Computed values

crystal & symmetry & system & functional & remark & result \\
\hline
wurtzite AlN & P63mc & C on N's site next to Ti on Al's site, in its lowest form at each charge & HSE06 & its two charges lie on unlike sites or axes; not checked against measurements & defect level E(0/-1) − E$_v$, hydrostatic strain with ΔV/V₀ = -1.5% 4.749 eV; defect level E(0/-1) − E$_v$, hydrostatic strain with ΔV/V₀ = +1.5% 4.630 eV; thermodynamic transition level ε(0/-1) relative to the valence band maximum under -2% biaxial strain in the (001) plane 4.918 eV; thermodynamic transition level ε(0/-1) relative to the valence band maximum under +2% biaxial strain in the (001) plane 4.406 eV; Fermi level above E$_V$ at which the stable charge state changes between 0 and -1, for the lowest-energy defect orientation at -1% strain under uniaxial stress along [100] 4.730 eV; Fermi level above E$_V$ at which the stable charge state changes between 0 and -1, for the lowest-energy defect orientation at +1% strain under uniaxial stress along [100] 4.625 eV \\
m-HfO$_2$ & - & complex formed by an interstitial N atom and an interstitial N atom, minimum-energy configuration at every charge state & HSE06 & not checked against measurements & defect level E(+2/0) − E$_v$, hydrostatic strain with ΔV/V₀ = -1.5% 1.899 eV; defect level E(+2/0) − E$_v$, hydrostatic strain with ΔV/V₀ = +1.5% 1.978 eV; thermodynamic transition level ε(+2/0) relative to the valence band maximum under -2% biaxial strain in the (001) plane 1.902 eV; thermodynamic transition level ε(+2/0) relative to the valence band maximum under +2% biaxial strain in the (001) plane 1.973 eV; ε(+2/0) − E$_{VBM}$ under [100] uniaxial stress at -1% strain 1.928 eV; ε(+2/0) − E$_{VBM}$ under [100] uniaxial stress at +1% strain 1.932 eV \\
monoclinic HfZrO$_4$ (hafnium zirconium oxide) & Pc & Ge-on-Hf substitution, atomically ordered alloy, global-minimum geometry for each charge state q & HSE06 & not checked against measurements & defect level E(0/-2) − E$_v$, hydrostatic strain with ΔV/V₀ = -1.5% 4.023 eV; defect level E(0/-2) − E$_v$, hydrostatic strain with ΔV/V₀ = +1.5% 3.814 eV; thermodynamic transition level ε(0/-2) relative to the valence band maximum under -2% biaxial strain in the (001) plane 4.104 eV; thermodynamic transition level ε(0/-2) relative to the valence band maximum under +2% biaxial strain in the (001) plane 3.782 eV; ε(0/-2) − E$_{VBM}$ under [100] uniaxial stress at -1% strain 3.891 eV; ε(0/-2) − E$_{VBM}$ under [100] uniaxial stress at +1% strain 3.935 eV \\